When Ta₄Nb₂V (Cmmm, orthorhombic) is calculated with BLYP (remark: doubtful: it includes the strain energy of another functional's geometry), the mixing energy relative to Ta₄V₃ and Ta₄Nb₃ in the P6/mmm structure is 5.100 meV/atom.
We ran TPSS on Ta₄NbV₂ (Cmmm, orthorhombic) (remark: doubtful: it includes the strain energy of another functional's geometry) and found that its mixing energy relative to Ta₄V₃ and Ta₄Nb₃ in the P6/mmm structure is -0.590 meV/atom.